Compound, Symmetry, Functional, Remark, Computed minimum vertical gap between the valence and conduction bands [eV], Computed E_gap with SO coupling [eV]
K3DyF6, P3m1, HSE06, 4f levels left out, 6.97, 6.90